Compound, Symmetry, Theory, Remark, Result
BaLa₂Rh₉, "R3̄m, rhombohedral", r2SCAN, -, 450 nm reflectance 58 %; 550 nm reflectance 63 %; 633 nm reflectance 66 %; 650 nm reflectance 66 %
Mg₃Rh₂Ag₂, "Cmmm, orthorhombic", r2SCAN, -, ε_2 at 0.5 eV excluding the intraband (Drude) term 61; ε_2 at 0.75 eV excluding the intraband (Drude) term 43; ε_2 at 1 eV excluding the intraband (Drude) term 35; ε_2 at 1.25 eV excluding the intraband (Drude) term 25; ε_2 at 1.5 eV excluding the intraband (Drude) term 18; ε_2 at 2 eV excluding the intraband (Drude) term 13
Hf₂GaAl₆, "C2/m, monoclinic", r2SCAN, -, absorption cross section per unit volume of a small sphere in water from 400 to 700 nm 9.5 μm²/μm³; absorption cross section per unit volume of a small sphere in water from 700 to 1350 nm 3.5 μm²/μm³
KEuMo₂O₈, "P1̄, triclinic", r2SCAN, -, VB effective density of states at room temperature 4.1e+20 cm^-3; ΔE to next VB (same spin) 0.00 eV; ΔE to VB top of opposite spin 0.08 eV
Fe₃Sn₂S₂, "R3̄m, rhombohedral", r2SCAN, -, "n(Fe 3d) per atom summed over filled states 6.7; iron 3d band centre (filled states only, Fermi level at zero) -3.18 eV; n(Sn 5s) per atom summed over filled states 1.7; tin 5s band centre (filled states only, Fermi level at zero) -7.78 eV; n(Sn 5p) per atom summed over filled states 2.6; tin 5p band centre (filled states only, Fermi level at zero) -3.92 eV"
Zr2Mn3Sn, P63/mmc, r2SCAN, -, "unsigned on-site spin magnetic moment (Zr, w/ SOC) 0.52 μ_B; unsigned on-site spin magnetic moment (Mn, w/ SOC) 3.54 μ_B"
Cs2B6H6, Fm-3m, r2SCAN shifted to the HSE06 gap, -, static refractive index n(0) 1.73; high-frequency relative permittivity 3.00; optical constant n at 589 nm 1.77; constringence 31; photon energy hν at the 1 per micron onset of direct absorption 5.34 eV; calculated absorption onset energy minus bandgap 0.14 eV
PdAu₆In₂, "C2/m, monoclinic", r2SCAN, -, NN Pd–In separation 2.83 Å; first-neighbor distance r(Au–Au) 2.85 Å
Gd2Zn(SO4)2(TeO3)2, P-1, r2SCAN, -, electron effective mass m_n* (density of states) 23 m₀; N_c at room temperature 2.8e+21 cm^-3; splitting between the lowest CB and the next like-spin CB 0.00 eV; separation between E_c↑ and E_c↓ 0.19 eV; effective hole mass 5.3 m₀; hole DOS mass m_dh 5.7 m₀
PdPt₃B₂, "Pm, monoclinic", r2SCAN, -, mean imaginary part of the interband dielectric function from 800 to 2500 nm 13
WPt₉Zn₂, "P4/mmm, tetragonal", r2SCAN, -, absorption cross section per unit volume of a small sphere in water from 400 to 700 nm 9.2 μm²/μm³; absorption cross section per unit volume of a small sphere in water from 700 to 1350 nm 2.8 μm²/μm³
Ba₂Co₂P₂N, "C2/m, monoclinic", r2SCAN, "With all its spins parallel, the crystal lies 37 meV per spin above this order in r2SCAN, which is far less than in the model. So its spins don't follow the model, and none of these values can be relied on", Weiss temperature θ_W -729 K
V₆ZnAl₅, "Immm, orthorhombic", r2SCAN, -, avg. Bader charge (V) 0.29 e; avg. Bader charge (Zn) -1.01 e; avg. Bader charge (Al) -0.14 e
KNaNpBr₆, "P3̄1c, trigonal", HSE06, -, calculated bandgap energy 3.08 eV
Rb₂MnZr₃S₈, "R3m, rhombohedral", r2SCAN+rVV10, -, atomic volume 27.8 Å3/atom
Y₈Si₃AsTe₄, "R3̄m, rhombohedral", r2SCAN+rVV10, -, 450 nm reflectance 33 %; 550 nm reflectance 35 %; 633 nm reflectance 39 %; 650 nm reflectance 39 %